First-principles data

We ran r2SCAN-L on lanthanum silver sulfide (LaAg5S4) in C2/m, no. 12 and found that its formation energy is -0.68 eV per atom.
We ran mBEEF on TiNi2Pd in P4/mmm and found that its formation energy is -0.54 eV per atom.
When beryllium mercury zinc sulfide (Be3Hg2Zn3S8) in P3m1, no. 156 is calculated with BEEF-vdW (remark: doubtful: it includes the strain energy of another functional's geometry), the formation energy is -0.64 eV per atom.
We ran BEEF-vdW on lanthanum aluminum scandium oxide (LaAl4ScO9) in Cm, no. 8 (remark: doubtful: it includes the strain energy of another functional's geometry) and found that its formation energy is -3.06 eV per atom.